amorphous In-Zn oxide (In:Zn = 2:1), O atom (bonded to 3 In and 1 Zn; 2.69 Å from the defect) at interstitial H (charge +1; as a hydroxyl; nearest metals In at 2.6 Å, In at 2.6 Å, In at 2.7 Å, Zn at 2.8 Å and Zn at 2.9 Å); LAK on r²SCAN geometries (remark: such values missed their lab check; a learned potential made the glass); ¹⁷O C_Q 2.60 MHz
interstitial O near the interface of SiO2 on the polar faces of 4H-SiC (model 3), 1.0 Å into the amorphous SiO2 from interface 1, the Si face, (0001), of 4H-SiC against SiO2, bonded to 2 Si at charge 0, bonded to 2 Si at charge -2; HSE06 (remark: one site in one model; its rebonding leaves an atom further out short of a bond; the defect moves or rebonds away from this site; this method missed its lab check); U_eff (q = -1) -1.32 eV
bare (100) face of MgO, surface Mg atom (bonded to 5 O, and to F of the adsorbate; 0.1 Å above the adsorbate-free surface's top heavy atom) beside reacted NF3 (split into FN (on Mg and O) and 2 × F (on Mg)), coverage 0.71 per nm²; r²SCAN on r²SCAN+rVV10 geometries (remark: other products may be lower); Bader charge on Mg in the ground state 1.68 e; Bader charge on Mg in the core-hole state, including the charge of the hole 2.28 e
cuprite (copper(I) oxide), H in an interstitial position, charge +1, Cs symmetry, local vibrational mode: the 6th highest of 6 found about its light atoms, mostly of atoms other than the defect's H, in a phonon gap; r2SCAN (remark: the structure may be metastable in r2SCAN); fraction of the mode's kinetic energy on one O atom 0.98 Å from the defect H atom 0.57; squared amplitude of the normalized mass-weighted eigenvector on a Cu atom close to the defect 0.09; proportion of the vibrational mode's kinetic energy localised on the hydrogen of the defect 0.04; fraction of the mode's kinetic energy on a nearby O atom (larger contribution of 2 such atoms) 0.02; modal KE fraction (nearby O, lower value of 2) 0.02